Calculated properties

ZnO, N_i, μ_tot(q = +3) = 0 μB, μ_tot(q = +2) = 1 μB; DD-r²SCAN + one-dimensional multiphonon theory with HSE06 coupling (remark: the same atoms are lower as another defect; one charge is never the lowest (negative U); from an extrapolated curve; other routes probably dominate; such values missed their lab check badly, and real capture can be far faster); direct NMP electron capture cross section, 300 K, charge state +3: 9.1e-18 cm²
Si, Cr_Si, μ_tot(q = 0) = 2 μB, μ_tot(q = -1) = 3 μB; HISS + one-dimensional multiphonon theory with HSE06 coupling (remark: may be a broken-symmetry spin state; from an extrapolated curve; such values missed their lab check badly, and real capture can be far faster); direct NMP electron capture cross section, 300 K, charge state 0: 8.9e-17 cm²
β-Ga2O3 (C2/m), vacancy of Ga, on the Ga site with 4 O neighbours at a mean 1.84 Å, net spin 1 μB at charge 0 and 2 μB at charge -1, in a metastable form at charge 0; HSE06 + one-dimensional multiphonon theory (remark: one charge is never the lowest (negative U); may be a broken-symmetry spin state; the carrier changes its orbital on the way; the host also self-traps holes; from an extrapolated curve; other routes probably dominate; such values missed their lab check badly, and real capture can be far faster); direct multiphonon hole capture cross-section at 300 K, charge state -1: 9.9e-15 cm²; direct multiphonon hole capture cross-section at 150 K, charge state -1: 2.2e-14 cm²; direct multiphonon hole capture cross-section at 450 K, charge state -1: 5.8e-15 cm²; nonradiative hole capture coefficient at 300 K, direct multiphonon emission, for a centre initially in charge state -1: 6e-08 cm³/s; E_a of the hole-capture cross-section σ_p(T) around 300 K (initial charge state q = -1): -0.03 eV
m-ZrO2, Mo_Zr, μ_tot(q = +1) = 1 μB, μ_tot(q = 0) = 2 μB; HSE06 + one-dimensional multiphonon theory (remark: the host also self-traps holes; from an extrapolated curve; such values missed their lab check badly, and real capture can be far faster); direct multiphonon hole capture cross-section at 300 K, charge state 0: 7.5e-22 cm²; direct multiphonon hole capture cross-section at 150 K, charge state 0: 2.1e-22 cm²; direct multiphonon hole capture cross-section at 450 K, charge state 0: 4.7e-21 cm²; nonradiative hole capture coefficient at 300 K, direct multiphonon emission, for a centre initially in charge state 0: 4.8e-15 cm³/s; E_a of the hole-capture cross-section σ_p(T) around 300 K (initial charge state q = 0): 0.09 eV
4H-SiC (P6_3mc, No. 186), Pt_i, μ_tot(q = +1) = 1 μB, μ_tot(q = 0) = 0 μB; r²SCAN + one-dimensional multiphonon theory with HSE06 coupling (remark: depends on where the coupling is taken; such values missed their lab check badly, and real capture can be far faster); direct multiphonon hole capture cross-section at 300 K, charge state 0: 4.8e-15 cm²
GaN, Ir_i, μ_tot(q = 0) = 1 μB, μ_tot(q = -1) = 0 μB; HISS + one-dimensional multiphonon theory with HSE06 coupling (remark: other routes probably dominate; such values missed their lab check badly, and real capture can be far faster); direct NMP electron capture cross section, 300 K, charge state 0: 1e-17 cm²
beta-Si3N4, O_N, N site with Si coordination number 3 and average bond distance 1.74 Å, supercell moment 1 μB for charge -2, 0 μB for charge -3, metastable atomic arrangement for charge -3; DD-r²SCAN + one-dimensional multiphonon theory with HSE06 coupling (remark: it has rearranged away from the named sites; one charge is never the lowest (negative U); the repulsion is overstated; such values missed their lab check badly, and real capture can be far faster); direct NMP electron capture cross section, 300 K, charge state -2: 3.8e-20 cm²
Si2N2O (Cmc21), vacancy of O, net spin 0 μB at charge +2 and 1 μB at charge +1; HSE06 + one-dimensional multiphonon theory (remark: one charge is never the lowest (negative U); from an extrapolated curve; other routes probably dominate; such values missed their lab check badly, and real capture can be far faster); direct NMP electron capture cross section, 300 K, charge state +2: 4.2e-20 cm²; direct NMP electron capture cross section, 150 K, charge state +2: 1.2e-21 cm²; direct NMP electron capture cross section, 450 K, charge state +2: 9.8e-19 cm²; electron trapping coefficient at 300 K via direct multiphonon emission, trap charge state +2 prior to capture: 7.2e-13 cm³/s; local Arrhenius activation energy of the electron-capture cross-section σ_n at about 300 K, trap charge +2 before capture: 0.18 eV
monoclinic HfO2, Si_Hf, μ_tot(q = -1) = 1 μB, μ_tot(q = -2) = 0 μB; HISS + one-dimensional multiphonon theory with HSE06 coupling (remark: such values missed their lab check badly, and real capture can be far faster); direct NMP electron capture cross section, 300 K, charge state -1: 8.8e-17 cm²
InGaZnO4 (P2/m, No. 10), N_i, ordered cation arrangement, net magnetization 0 μB (q = +3), 1 μB (q = +2); HSE06 + one-dimensional multiphonon theory (remark: an unsure charge correction; from an extrapolated curve; other routes probably dominate; depends on where the coupling is taken; such values missed their lab check badly, and real capture can be far faster); direct NMP electron capture cross section, 300 K, charge state +3: 5.8e-17 cm²; direct NMP electron capture cross section, 150 K, charge state +3: 6.7e-17 cm²; direct NMP electron capture cross section, 450 K, charge state +3: 5.4e-17 cm²; electron trapping coefficient at 300 K via direct multiphonon emission, trap charge state +3 prior to capture: 1.4e-09 cm³/s; local Arrhenius activation energy of the electron-capture cross-section σ_n at about 300 K, trap charge +3 before capture: 0.00 eV
α-Al2O3 (R-3c, No. 167), Co_i, μ_tot(q = 0) = 1 μB, μ_tot(q = -1) = 0 μB; HSE06 + one-dimensional multiphonon theory (remark: one charge is never the lowest (negative U); a lower electronic state was found; one vibration describes it poorly; depends on where the coupling is taken; such values missed their lab check badly, and real capture can be far faster); direct NMP electron capture cross section, 300 K, charge state 0: 4.4e-21 cm²; direct NMP electron capture cross section, 450 K, charge state 0: 3.5e-19 cm²; electron trapping coefficient at 300 K via direct multiphonon emission, trap charge state 0 prior to capture: 8.3e-14 cm³/s; local Arrhenius activation energy of the electron-capture cross-section σ_n at about 300 K, trap charge 0 before capture: 0.33 eV
Ge, nearest-neighbor Bi_Ge–v_Ge pair, μ_tot(q = -1) = 2 μB, μ_tot(q = -2) = 1 μB; DD-r²SCAN + one-dimensional multiphonon theory with HSE06 coupling (remark: the spin is unsure; depends on the cell's size; from an extrapolated curve; such values missed their lab check badly, and real capture can be far faster); direct NMP electron capture cross section, 300 K, charge state -1: 4e-23 cm²
quartz (SiO2) (P3_221, No. 154), Au_i, μ_tot(q = +1) = 0 μB, μ_tot(q = 0) = 1 μB; r²SCAN + one-dimensional multiphonon theory with HSE06 coupling (remark: one charge is never the lowest (negative U); the carrier changes its orbital on the way; from an extrapolated curve; near or past the s-wave limit, so it only shows fast capture; such values missed their lab check badly, and real capture can be far faster); direct NMP electron capture cross section, 300 K, charge state +1: 1.3e-12 cm²
GaAs, v_Ga, μ_tot(q = -1) = 2 μB, μ_tot(q = -2) = 1 μB; DD-r²SCAN + one-dimensional multiphonon theory with HSE06 coupling (remark: from an extrapolated curve; other routes probably dominate; such values missed their lab check badly, and real capture can be far faster); direct multiphonon hole capture cross-section at 300 K, charge state -2: 6.2e-18 cm²
InP, Ga_P, μ_tot(q = +1) = 3 μB, μ_tot(q = 0) = 2 μB; HSE06 + one-dimensional multiphonon theory (remark: the same atoms are lower as another defect; the spin is unsure; from an extrapolated curve; other routes probably dominate; such values missed their lab check badly, and real capture can be far faster); direct NMP electron capture cross section, 300 K, charge state +1: 8.5e-20 cm²; direct NMP electron capture cross section, 150 K, charge state +1: 1.3e-21 cm²; direct NMP electron capture cross section, 450 K, charge state +1: 5.1e-19 cm²; electron trapping coefficient at 300 K via direct multiphonon emission, trap charge state +1 prior to capture: 3.5e-12 cm³/s; local Arrhenius activation energy of the electron-capture cross-section σ_n at about 300 K, trap charge +1 before capture: 0.13 eV
zinc blende Si0.5Ge0.5, W_i, ordered alloy, total magnetic moment 1 μB for q = +1 and 0 μB for q = 0; r²SCAN + one-dimensional multiphonon theory with HSE06 coupling (remark: from an extrapolated curve; other routes probably dominate; such values missed their lab check badly, and real capture can be far faster); direct multiphonon hole capture cross-section at 300 K, charge state 0: 5.9e-15 cm²